{"formula": "amorphous In-Ga-Zn oxide (In:Ga:Zn = 1:3:6)", "case": "O atom (bonded to 1 Ga and 3 Zn at 1.83 to 2.04 Å), defect-free, quenched sample 3", "xc": "r²SCAN with semicore states", "remark": "such values missed their lab check; a learned potential made the glass", "¹⁷O NMR quadrupolar coupling parameter C_Q [MHz]": 2.71}
{"formula": "InGaZnO4 with an amorphous structure", "case": "O atom (bonded to 1 In, 1 Ga and 1 Zn; 4.00 Å from the defect) at an O vacancy (charge 0; the missing O was bonded to 2 In, 1 Ga and 1 Zn; nearest metals In at 1.8 Å, Zn at 1.9 Å, Ga at 2.2 Å, In at 2.7 Å and Zn at 3.2 Å)", "xc": "HSE06 on r²SCAN geometries", "remark": "such values missed their lab check; a learned potential made the glass", "¹⁷O NMR quadrupolar coupling parameter C_Q [MHz]": 4.48}
{"formula": "amorphous 4:2:3 indium-gallium-zinc oxide", "case": "O atom (bonded to 3 In and 1 Zn at 1.98 to 2.19 Å), defect-free, quenched sample 4", "xc": "r²SCAN with semicore states", "remark": "such values missed their lab check; a learned potential made the glass", "¹⁷O NMR quadrupolar coupling parameter C_Q [MHz]": -2.78}
{"formula": "amorphous Ga2O3", "case": "O atom (bonded to 4 Ga; 2.39 Å from the defect) at an O vacancy holding one H (charge +1; as H on metal; the missing O was bonded to 3 Ga; nearest metals Ga at 1.7 Å, Ga at 2.0 Å, Ga at 2.0 Å, Ga at 2.9 Å and Ga at 3.1 Å)", "xc": "LAK on r²SCAN geometries", "remark": "such values missed their lab check; a learned potential made the glass", "¹⁷O NMR quadrupolar coupling parameter C_Q [MHz]": 3.74}
{"formula": "amorphous 1:1:4 indium-gallium-zinc oxide", "case": "O atom (bonded to 2 In and 1 Zn; to 2 In and 2 Zn without the defect; 2.25 Å from the defect) at interstitial H (charge -1; as H on metal; nearest metals Zn at 1.7 Å, In at 1.8 Å, Zn at 2.6 Å, Ga at 3.2 Å and Zn at 3.2 Å)", "xc": "r²SCAN", "remark": "such values missed their lab check; a learned potential made the glass; usually not the lowest form at this charge; the sign means little, as η is near 1", "¹⁷O NMR quadrupolar coupling parameter C_Q [MHz]": 4.22, "electric field gradient asymmetry parameter": 0.92}
{"formula": "amorphous 1:2:1 indium-gallium-zinc oxide", "case": "O atom (bonded to 1 In, 2 Ga and 1 Zn; 3.22 Å from the defect) at an O vacancy (charge +2; the missing O was bonded to 1 Ga and 3 Zn; nearest metals Zn at 2.2 Å, Zn at 2.4 Å, Ga at 2.7 Å, Zn at 2.9 Å and In at 3.5 Å)", "xc": "r²SCAN", "remark": "such values missed their lab check; a learned potential made the glass", "¹⁷O NMR quadrupolar coupling parameter C_Q [MHz]": 1.53, "electric field gradient asymmetry parameter": 0.14}
{"formula": "amorphous 3:1:2 indium-gallium-zinc oxide", "case": "O atom (neighbours In at 2.08 Å (which has 6 O), In at 2.14 Å (5 O), In at 2.15 Å (5 O), In at 2.63 Å (5 O); 2.65 Å from the defect) at an O vacancy (charge 0; the missing O was bonded to 3 In; nearest metals In at 1.8 Å, In at 1.8 Å, In at 2.1 Å, Ga at 3.6 Å and Zn at 3.7 Å)", "xc": "HSE06 on r²SCAN geometries", "remark": "such values missed their lab check; a learned potential made the glass", "¹⁷O NMR quadrupolar coupling parameter C_Q [MHz]": 3.72, "electric field gradient asymmetry parameter": 0.36}
{"formula": "In2O3 with an amorphous structure", "case": "O atom (bonded to 3 In; 3.31 Å from the defect) at interstitial H (charge +1; as a hydroxyl; nearest metals In at 2.7 Å, In at 2.7 Å, In at 2.7 Å, In at 2.8 Å and In at 2.9 Å)", "xc": "HSE06 on r²SCAN geometries", "remark": "such values missed their lab check; a learned potential made the glass", "¹⁷O NMR quadrupolar coupling parameter C_Q [MHz]": 5.44}
{"formula": "amorphous oxide of In and Ga in the atomic ratio 3:1", "case": "O atom (bonded to 3 In; 3.82 Å from the defect) at an O vacancy holding two H (charge +2; as one H on metal and a hydroxyl; the missing O was bonded to 2 In and 2 Ga; nearest metals Ga at 2.0 Å, In at 2.2 Å, Ga at 2.2 Å, In at 2.7 Å and Ga at 3.4 Å)", "xc": "HSE06 on r²SCAN geometries", "remark": "such values missed their lab check; a learned potential made the glass", "¹⁷O NMR quadrupolar coupling parameter C_Q [MHz]": 6.14}
{"formula": "amorphous 2:1:1 indium-gallium-zinc oxide", "case": "O atom (bonded to 1 In and 2 Ga; to 1 In, 2 Ga and 1 Zn without the defect; 2.02 Å from the defect) at an O vacancy (charge +2; the missing O was bonded to 2 In, 1 Ga and 1 Zn; nearest metals Zn at 2.2 Å, Ga at 2.4 Å, In at 2.4 Å, In at 2.6 Å and Zn at 3.5 Å)", "xc": "LAK on r²SCAN geometries", "remark": "such values missed their lab check; a learned potential made the glass", "¹⁷O NMR quadrupolar coupling parameter C_Q [MHz]": 4.78}
{"formula": "amorphous In-Ga oxide (In:Ga = 1:5)", "case": "O atom (bonded to 3 Ga at 1.81 to 2.04 Å), defect-free, quenched sample 2", "xc": "HSE06 on r²SCAN geometries", "remark": "such values missed their lab check; a learned potential made the glass", "¹⁷O NMR quadrupolar coupling parameter C_Q [MHz]": 5.02}
{"formula": "amorphous oxide of In and Zn in the atomic ratio 1:3", "case": "O atom (bonded to 1 In and 3 Zn; 3.78 Å from the defect) at interstitial H (charge -1; as a hydroxyl; nearest metals Zn at 2.0 Å, Zn at 2.2 Å, Zn at 2.6 Å, In at 2.6 Å and Zn at 2.7 Å)", "xc": "HSE06 on r²SCAN geometries", "remark": "such values missed their lab check; a learned potential made the glass; it may ionize in a larger cell; metals trap two of the electrons, and in HSE06 such forms are almost never as stable as charge +1", "¹⁷O NMR quadrupolar coupling parameter C_Q [MHz]": 2.63}